Computed values

| Compound | System | Method | Remark | Result |
|---|---|---|---|---|
| Si(100)-(2×1), with one OH and one H on each dimer, and every OH on the same side of the row | band of the Si-O stretch of OH bonded to Si (2 modes per cell) at the reacting site before the step O-H* + Hf(NEtMe)4 → O-Hf(NEtMe)3* + HNEtMe, 1.2 nm² cell | DFT-PBEsol | not checked against measurements; rough, from few k-points | per-cell infrared absorption intensity summed over x and y in the surface plane 170 km/mol |
| low-cristobalite SiO2(101) (single-silanol coverage: 4.9 nm⁻²) | band of the umbrella of SiH3 bonded to O (mixed with the O-Si stretch of SiH3 bonded to O; the lower in wavenumber of 2 such; one mode per cell) at the reacting site after the step Hf-O-H* + SiH3(NiPr2) → Hf-O-SiH3* + HNiPr2 (earlier: HfCl4 binds at O-H and loses Cl as HCl, then H2O replaces the grafted group's Cl with OH, releasing HCl (three times)), cell area 1.6 nm² | rev-vdW-DF2 | not checked against measurements; the product may have lower forms | out-of-plane IR intensity per cell 550 km/mol |
| hydroxylated α-Al2O3(0001), with 15.3 bridging OH per nm² | band of the antisymmetric Mo-F stretch of F bonded to Mo (mixed with the bend of OH bonded to two Al; the lower in wavenumber of 2 such; one mode per cell) at the reacting site after the step O-H* + MoF6 → O-MoF5* + HF, 1.4 nm² cell | rev-vdW-DF2 | not checked against measurements; the product may have lower forms; less sure, as it couples to atoms that were held | out-of-plane IR intensity per cell 0.0 km/mol |
| β-Si3N4(0001) with 6.0 NH2 and 6.0 NH per nm² | band of the bend of NH bonded to two Si (the higher in wavenumber of 2 such; 2 modes per cell) at the reacting site before the step N-H* + MoCl5 → N-MoCl4* + HCl, 1.5 nm² cell | rev-vdW-DF2 | not checked against measurements | out-of-plane IR intensity per cell 21 km/mol |